Computed values

| Compound | Case | Functional | Remark | Result |
|---|---|---|---|---|
| bare RuAl(110) | Cl atom (bonded to 2 Ru and Al of the surface; one of 3 alike) of reacted GeCl4 (split into ClGe (on Ru) and 3 × Cl (on Al and Ru)), coverage 1.00 per nm² | PBEsol ΔSCF on r²SCAN+rVV10 geometries | not checked against measurements; other products may be lower | ΔEB(Cl 2p3/2) relative to Ge-bonded Cl in GeCl4 gas with the surface's pre-adsorption work function added -2.69 eV |
| β-Si3N4(0001) surface with 6.0 OH and 6.0 NH groups per nm² | Cl atom (in Cl3Hf; bonded to Hf; one of 3 alike) of the adsorbed product of the step O-H* + HfCl4 → O-HfCl3* + HCl, coverage 0.67 × 10¹⁴ cm⁻² | PBEsol ΔSCF on r²SCAN+rVV10 geometries | not checked against measurements; the surface is metastable, as it has a lower form; the product may have lower forms | EB(Cl 2p3/2) − EB(Cl 2p3/2, Cl bonded to Hf in HfCl4 gas) -0.70 eV |